Calculated properties

Al1 Na1 Se2 [C2/c], -1.6% biaxial strain in the (001) plane by HSE → lowest ω_opt(Γ) (< 0 if imaginary) 60.25 1/cm
YIn2GaO6 [P-6m2] by PET-OMat-S (machine-learned potential) (remark: without LO-TO splitting) → top zone-centre optical mode 653 1/cm
ordered Ge₀.₂₅Si₀.₇₅ [P6̄m2] by r²SCAN+SOC → average volume per atom 21 A^3/atom
N4 Nb2 Ta1 V1 [P3m1] by N12 → DOS near E_F (about ±0.2 eV) 0.132 states/eV per atom